Calculated properties

Formula & Space group & System & Functional & ΔE$_{sub}$ [eV] \\
\hline
wolframite-type magnesium wolframate & P2/c, no. 13 & Au at the Mg position ($\mathrm{Au_{Mg}}$), 1 out of 4 & GGA-PBEsol & 7.64 \\